Computed values

hafnium oxide (space group Pca21, No. 29), fluorine-for-oxygen substitution complexed with an yttrium-for-hafnium substitution (FO–YHf), most favourable atomic arrangement for each defect charge; DFT-r2SCAN (remark: not checked against measurements); lowest principal value of the elastic dipole tensor for q = -2, EF = E_VBM (positive = expansive) 8.2 eV; middle principal elastic dipole moment at charge -2, Fermi level at VBM (sign convention: positive expands the crystal) 12.9 eV; P1 in the -2 charge state for EF = Ev (elastic dipole principal values ordered P1 ≥ P2 ≥ P3, positive for dilatation of the crystal) 26.7 eV